Computed values

| Compound | Symmetry | System | Method | Remark | Result |
|---|---|---|---|---|---|
| otherwise H-terminated Si(001)-(2×1) | - | reaction Ge2H6(g) → GeH3* + GeH3* (dissociative adsorption; GeH3 goes to the Si atom and GeH3 to the As atom) at the two atoms of one dimer (bare Si and bare As), 2.36 nm² surface cell | transition-state theory on RPBE//r²SCAN+rVV10 | r2SCAN+rVV10 missed its lab check on barriers | log10 of the rate of crossing the barrier in s⁻¹ (from the gas at 1 Torr, per free site, 400 °C) -4.8; log10 of the rate of crossing the barrier in s⁻¹ (from the gas at 1 Torr, per free site, 600 °C) -3.2; log10 of the rate of crossing the barrier in s⁻¹ (from the gas at 1 Torr, per free site, 800 °C) -2.1; log10 of the rate of crossing the barrier in s⁻¹ (from the gas at 1 Torr, per free site, 1000 °C) -1.3 |
| uncovered (110) face of molybdenum | - | Hf atom (in C6H18HfN3; bonded to 3 N, and to 2 Mo of the surface) of the adsorbed product of the step Hf(NMe2)4 → Hf(NMe2)3* + NMe2*, areal coverage of 0.89 per square nanometer | r²SCAN ΔSCF on r²SCAN+rVV10 geometries | its lab check passed, but had no case like this; its calibration, in a metal, may not carry over; the product may have lower forms; less sure for a transition metal in a compound | core-level Hf 4f7/2 binding energy (from the Fermi level, calibrated to one measured line) 14.92 eV |
| BaCu4As2 | R-3m | r2SCAN structure | PBEsol + Boltzmann transport with a constant relaxation time | the same calculation in r2SCAN missed its lab check on Hall coefficients for a constant mean free path | ordinary weak-field Hall coefficient at 295 K (negative if electron-like) (field along a) -7.89 ×10⁻¹⁰ m³/C; ordinary weak-field Hall coefficient at 295 K (negative if electron-like) (field along c) 1.16 ×10⁻¹⁰ m³/C; ordinary weak-field Hall coefficient at 295 K (negative if electron-like) (averaged over directions) -4.87 ×10⁻¹⁰ m³/C |
| TiN as a non-crystalline solid | - | melted and then quenched | PBEsol | one sample is partly crystalline; a learned potential made the glass | shortest distance from N to the nearest N 2.43 Å; shortest distance from N to the nearest Ti 1.83 Å; shortest distance from Ti to the nearest Ti 2.56 Å |
| diamond-cubic Ge | Fd-3m | O on Ge's site | DD-RSH-CAM | a charge may not be stable; a further charge may be stable; this method missed its lab check | lowest stable charge -2 e |
| In-substituted GaN in the layered hexagonal phase, kept flat, with In at 33.3% cation-site occupancy | - | lattice-matched in plane to wurtzite (0001), biaxially strained by +3%, one SQS supercell (Ga32In16N48) | PBEsol | not checked against measurements | energy relative to the wurtzite film 366.5 meV per formula unit |
| polar Pca2₁ phase of ZrO2 with 3.12 cat.% Sr and compensating vacancies on 1.56% of O sites | - | film orientation (001), +1% biaxial strain, Zr31SrO63 simulation cell, one quasi-random structure | r²SCAN+rVV10 | - | mean Born effective charge of Sr 2.64 e; mean Born effective charge of Zr 5.34 e; mean Born effective charge of O -2.67 e |
| hexagonal lanthanum sesquioxide | - | Y at the La position, lowest-energy structure taken separately for each charge | HSE06 | not checked against measurements | relaxation volume (charge -1, Fermi level at the valence band top) -3.2 Å³; relaxation volume (charge -1, Fermi level at the conduction band bottom) -4.0 Å³ |
| Ge-site-doped SiGe (F-43m) with 7.3×10²⁰ B atoms per cm³ (3.12% of that sublattice) | - | periodically doped ordered alloy, neutral dopants in the -43m-symmetric configuration, cell held at the pristine r2SCAN size and shape | r2SCAN | not checked against measurements | mean nearest-neighbor distance of B 2.097 Å; displacement of B from the lattice site 0.00 Å; mean nearest-neighbor distance of the replaced atom in the undoped host 2.402 Å |
| O2 interstitial in amorphous In-Ga oxide with a cation ratio of In:Ga = 2:1 | - | charge -1, as a superoxide ion, with O bonded to Ga at 2.10 Å, Ga at 2.19 Å, and O bonded to In at 2.64 Å | r2SCAN | a learned potential made the glass | O-O bond length 1.324 Å; highest harmonic wavenumber of the defect's atoms, with the host held 1164 cm-1; mean Bader charge of that O -0.41 e |
| the gas-phase dissociative ionization e⁻ + BMeI → BMe⁺ + I + 2 e⁻ | - | - | PBE0-D3(BJ)//ωB97X-D3(BJ) | not checked against measurements | thermochemical threshold energy at 0 K 11.34 eV |
| gaseous WF5(NEtMe) | - | name: (ethylmethylamido)pentafluorotungsten | ωB97M-V//ωB97X-D3(BJ) | - | N 2p share of the orbital emptied by vertical ionization 53 %; W 5d share of the orbital emptied by vertical ionization 13 %; F 2p share of the orbital emptied by vertical ionization 12 %; H 1s share of the orbital emptied by vertical ionization 10 %; C 2p share of the orbital emptied by vertical ionization 9 %; root-mean-square radius of the orbital emptied by vertical ionization 1.7 Å |
| isolated W adatom on W(110) with 0.25 ML of Pd substituted into the surface layer | - | - | RPBE | the same calculation in r2SCAN+rVV10 missed its lab check on metal adatoms; the added element's arrangement is assumed | adsorption energy from the free atom (negative if bound) -6.302 eV |
| clean (111) facet of Cu | - | reaction Ru(EtCp)2 → Ru(EtCp)* + EtCp* (Ru(EtCp)2 = bis(ethylcyclopentadienyl)ruthenium) at a full inhibitor layer of iodoethane (bound by EtI → C2H5* + I*; 2.7 per nm²), 1.48 nm² supercell | r²SCAN+rVV10 | not checked against measurements; a surface atom is drawn up, over an unknown barrier; from a constrained structure, not a true saddle | transition-state energy (relative to the separated reactants) 2.76 eV; activation barrier (from the adsorbed state) 3.48 eV; shift of the transition-state energy by the inhibitor (inhibited less uninhibited surface, each at its best site) 2.89 eV |
| reaction [Ti(OH)4(H2O)2] + HSO4⁻ + H⁺ ⇌ [TiO(SO4)(H2O)4] + H2O in aqueous solution | - | ligand, in any protonation state: sulfate | r²SCAN-D4/SMD//B3LYP-D4 with no outer waters and a literature proton hydration energy | not checked against measurements, and ωB97M-V/SMD's mean absolute error on binding constants is 8.1 log units | log10 of the equilibrium constant at 25 °C 6.2 |
| fluorinated beta-Ga2O3(010), 11.6 F/nm² | - | reaction Ga(CH3COO)* + F* + CH3COOH(g) → Ga(CH3COO)2* + HF(g) at a top Ga atom (originally bonded to 3 F and 2 O), 1.37 nm² surface cell | r²SCAN+rVV10 | not checked against measurements; a state may be metastable; the surface is metastable, as it has a lower form | reaction energy of the ligand's uptake -0.69 eV |
| the gas-phase dissociative electron attachment e⁻ + InH(OH)2 → InH(OH)⁻ + OH | - | - | ωB97M-V//ωB97X-D3(BJ) | not checked against measurements | thermochemical threshold energy at 0 K 2.03 eV |
| aqueous conversion of [Cu(C3H2O4)2(H2O)]³⁻ (T-shaped, singlet, ligand bound by 2 carboxyl O) to [Cu(C3H2O4)2]³⁻ (tetrahedral, singlet, ligand bound by 4 carboxyl O) | - | balanced by liquid water; ligand, in any protonation state: malonate | r²SCAN-D4/SMD//B3LYP-D4 with no outer waters | not checked against measurements | standard Gibbs energy change at 25 °C -1.6 kJ/mol |
| gaseous HfCp(NMe2) | - | name: (cyclopentadienyl)(dimethylamido)hafnium | ωB97M-V//ωB97X-D3(BJ) | spin-contaminated | ground-state spin multiplicity 1 |
| the aqueous cleavage of the Si-Cl bond of SiCl2(OH)-Cl by HF | - | 3 further explicit waters, etchant at 1 mol/L, associative path | DLPNO-CCSD(T)/CBS//B3LYP-D4 plus ωB97M-V/SMD solvation | this method missed its lab check | Gibbs energy barrier at 25 °C (largest rise from the reactants or any minimum reached first) 54.6 kJ/mol; log10 of the Eyring rate per bond in s⁻¹ (25 °C, 1 mol/L of etchant) 3.2 |
| pair of neutral Y and Pd atoms in vacuum | - | lowest potential curve found, separated-atom asymptote set to zero | scalar-relativistic LDA | not checked against measurements | interaction energy (1.3 Å apart) 41.79 eV; interaction energy (1.4 Å apart) 24.25 eV; interaction energy (1.5 Å apart) 13.08 eV; interaction energy (1.6 Å apart) 6.012 eV; interaction energy (1.8 Å apart) -1.164 eV; interaction energy (2 Å apart) -3.782 eV |
| amorphous Si3N4 functionalized with fluorine at 4.3 atoms/nm² and NH at 4.3 groups/nm² | - | reaction F* + BuSH → SBu* + HF (BuSH = butanethiol), 1.16 nm² surface unit cell, gas-phase pressure of 10 Pa | transition-state theory on ωB97M-V//r²SCAN+rVV10 | r2SCAN+rVV10 missed its lab check on sticking probabilities; its edge-sharing tetrahedra may be unusually reactive; one patch of a glass that a learned potential made; the slab has a lower form | Arrhenius activation energy of the reaction from the adsorbed state (250 °C) 1.95 eV; log10 of the rate constant of the reaction from the adsorbed state in s⁻¹ (250 °C) -7.5; log10 of the reverse rate constant in s⁻¹ (250 °C) 3.9; log10 of the reaction probability per collision (250 °C) -17.9 |
| clean α-Al2O3(0001) slab | - | surface Al atom (bonded to 5 O; 1.5 Å below the adsorbate-free surface's top heavy atom) beside reacted SiI4 (split into I3Si (on Al and O) and I (on Al)), areal coverage of 0.73 per square nanometer | PBEsol ΔSCF on r²SCAN+rVV10 geometries | its lab check passed, but had no case like this; its calibration, in a metal, may not carry over; other products may be lower | core-level Al 2p3/2 binding energy (from the vacuum level of the adsorbate-free surface, calibrated to one measured line) 78.86 eV |
| cubic cobalt disilicide | Fm-3m | fluorite-type structure, in uniaxial strain normal to (111), lateral lattice held | r2SCAN | past the first instability in r2SCAN | in-plane normal stress (along [1-10], at the highest stress, positive in tension) 16.3 GPa; in-plane normal stress (perpendicular to [1-10] in the plane, at the highest stress, positive in tension) 16.3 GPa; shortest Si-Si distance (among the unstrained crystal's neighbours, at the highest stress) 2.7 Å; longest Si-Si distance (among the unstrained crystal's neighbours, at the highest stress) 3.31 Å; shortest Co-Si distance (among the unstrained crystal's neighbours, at the highest stress) 2.5 Å; longest Co-Si distance (among the unstrained crystal's neighbours, at the highest stress) 2.86 Å |